Calculated properties

crystal & symmetry & case & method & remark & result \\
\hline
SbS2 & C2/m & sheet, 1 layer & TM & doubtful: it includes the strain energy of another functional's geometry & formation energy per atom -0.18 eV/atom \\
orthorhombic MgLa2Co2 & #71 & - & DFT (r2SCAN) & - & average volume per atom 22.0 Å^3/atom \\
Pt2In3 & - & (0001) film, about 11 Å thick, with Zn for the outermost In & DFT (LDA) & - & work function 4.56 eV \\
tetragonal Ru6IrAg & #123 & neutral Ir vacancy defect, simulation box of 32 atoms & DFT-PBEsol & - & density of states N(E) averaged over approximately EF ± 0.4 eV 1.313 states/eV per atom \\